Calculated properties

| Compound | System | Theory | Change in cation energy upon geometry optimization from the neutral structure [eV] |
|---|---|---|---|
| gaseous MgCp2(NH3) | name: amminebis(cyclopentadienyl)magnesium | ωB97M-V//ωB97X-D3(BJ) | -0.35 |